Computed values

Formula	Space group	Case	Method	Remark	Result	lab value
tetragonal MgAl2Te4	P-42m	-	PET-OMat-S (machine-learned potential)	-	bulk modulus K 30 GPa	-
tetragonal K2GeCl6	I4/m	-	r2SCAN	-	a-axis length 6.886 Å; c lattice constant 9.906 Å; density 2.570 g/cm³; average nearest-neighbour interatomic distance 2.534 Å; d_min(Cl–first shell) 2.305 Å; first-shell Cl bond distance (max.) 2.312 Å	-
cubic Li2CdSn	F-43m	-	PBEsol	without LO-TO splitting	highest-frequency Γ mode without LO–TO splitting 290 cm⁻¹	-
orthorhombic HgSnSe	Cmme	+2% biaxial strain in the (001) plane, other dimensions held	HSE06	-	computed energy band gap 0.00 eV	-
orthorhombic Ta2CSi	Pmc21	-	r2SCAN	-	ρ(300 K) 62.1 uOhm cm	-
trigonal NiCuAs2	P-3m1	-	r2SCAN	-	frequency of the lowest Γ-point optical mode (negative values denote imaginary frequencies) 100.0 cm⁻¹	-
tetragonal Zr2RuZn	P4/mmm	-	PET-OMat-S (machine-learned potential)	-	stiffness matrix element C44 45.86 GPa; νH 0.332; longitudinal wave velocity of the polycrystalline aggregate 4.932 km s⁻¹; isotropic aggregate VS 2.472 km s⁻¹; Debye temperature (elastic) 314.4 K	-
SnGe5Si2	Pmm2	-	HSE06	-	average volume per atom 23.5 A^3/atom	-
CsGaSbH	P3m1	-	PBEsol	-	hole effective mass (harmonic mean over directions) 0.102 m0; G_VRH 16.81 GPa; Hill Young's modulus EH 41.84 GPa; stiffness matrix element C11 66.55 GPa; stiffness matrix element C12 19.00 GPa	-
tetragonal ordered NaLiS0.5Se0.5	P4mm	-	r2SCAN	-	electron effective mass m* 0.31 m0	-
orthorhombic Rb2CaI3Cl	Immm	-	LDA	-	electron effective mass m* 0.31 m0	-
orthorhombic HfSe2 (hafnium diselenide)	Pbca	-	optB88-vdW	doubtful: it includes the strain energy of another functional's geometry	formation enthalpy -1.23 eV/atom	-
orthorhombic ScMoN3	Ama2	+4.5% biaxial strain in the (100) plane	PBEsol	-	elastic strain energy 25.87 meV/atom; mean in-plane stress σ∥ (positive = tensile) 5.804 GPa	-
monoclinic KCdClBr2	P21/m	on the lattice of RbCdClBr2	ωB97X	-	computed energy band gap 8.67 eV	-
triclinic CdAl2SeTe3	P1	-	r2SCAN	-	average high-frequency dielectric constant 6.680; direction-averaged n(0) 2.585	-
orthorhombic LaYGe2	Amm2	-	PBEsol	-	bulk modulus K 77 GPa	-
LiAgSO4	I-4	-	HSE06	-	computed Eg (direct) 5.316 eV; hole effective mass (harmonic mean over directions) 7.677 m0	-
monoclinic calcium carbide-II	-	-	sX-LDA	-	computed energy band gap 2.79 eV	-
CdZnS2	I-42d	-	PBEsol	-	average volume per atom 21.8 A^3/atom	-
orthorhombic ordered Si0.5Sn0.5	Fmmm	+1.6% biaxial strain in the (010) plane	TM	-	average volume per atom 28.2 A^3/atom	-
rhombohedral ordered In0.25Ga0.25Al0.5N	R-3m	+2% biaxial strain in the (0001) plane	HSE06	-	computed Eg (direct) 3.438 eV	-
tetragonal HfNb2N	P4/nmm	+2% biaxial strain in the (001) plane	HSE06	without LO-TO splitting	highest-frequency Γ mode without LO–TO splitting 569 cm⁻¹	-
Heusler Co2MnTi	Fm-3m	-	PBEsol	-	density of states within about 0.2 eV of the Fermi energy 0.518 states/eV per atom; average electron speed at the Fermi level 2.981 10⁵ m/s; spin polarization around the Fermi energy 53.63 %; largest single-site spin moment (m_max) 2.985 μ_B	-
monoclinic BaTa2O6 (barium metatantalate)	C2/m	-	DD-RSH-CAM	-	computed energy band gap 7.30 eV	BaTa2O6 (orthorhombic): band gap 4.1 eV
monoclinic ordered LiTa1.5Nb1.5O8	C2	-	rev-vdW-DF2	doubtful: it includes the strain energy of another functional's geometry	formation enthalpy -2.84 eV/atom	-
rhombohedral AgRhS2	R-3m	-	GW (G0W0@r2SCAN)	-	computed energy band gap 1.30 eV	-
tetragonal Mg4RhAg	P4/mmm	-	r2SCAN	-	formation enthalpy -0.29 eV/atom	-
trigonal LaSnSbS6	P312	-	TASK	-	computed Eg (direct) 1.652 eV	-
hexagonal MgZnSn	P63mc	-	PET-MAD-S 1.6 (machine-learned potential)	-	stiffness matrix element C44 21.12 GPa; νH 0.306; longitudinal wave velocity of the polycrystalline aggregate 3.985 km s⁻¹; isotropic aggregate VS 2.108 km s⁻¹; Debye temperature (elastic) 254.2 K	-
GaIn2AlN4	I-4	-	AM05	doubtful: it includes the strain energy of another functional's geometry	formation enthalpy -0.53 eV/atom	-
tetragonal Mg2ScPb	P4/mmm	on the lattice of Mg2ScSn	r2SCAN	-	density of states within about 0.2 eV of the Fermi energy 0.362 states/eV per atom; average electron speed at the Fermi level 6.504 10⁵ m/s	-
hexagonal LaCu2Sn3	P6/mmm	-	HSE06	-	stiffness matrix element C11 94.99 GPa; stiffness matrix element C12 60.03 GPa; stiffness matrix element C13 39.10 GPa; stiffness matrix element C33 141.9 GPa; stiffness matrix element C44 -2.12 GPa	-